Calculated properties

Cd2Hg3STe4(010) (space group Cm, No. 8), 4.5 Å thick film by r2SCAN+D4 (remark: doubtful: it includes the strain energy of another functional's geometry) => surface formation energy 0.24 J/m2
W3Mo2Ge2Si8 (space group C2/m, No. 12), Zn-on-Ge substitution (Zn_Ge), site fraction 1/6 by SevenNet-0 (machine-learned potential) => substitutional energy 0.34 eV
hafnium molybdenum carbide (Hf2Mo2C3) (space group C2/m, No. 12), (001) face, 10.4 Å thick film by DFT-PBEsol => surface formation energy 2.58 J/m2
intermetallic Pt3AuZn2 (space group P4/mmm, No. 123), neutral vacant Pt site (Vac_Pt) (next to 4 Au, 4 Pt and 4 Zn), vs. pure elements, 24 atoms/cell by DFT-HSE06 (remark: doubtful: it includes the strain energy of another functional's geometry) => E_f 0.97 eV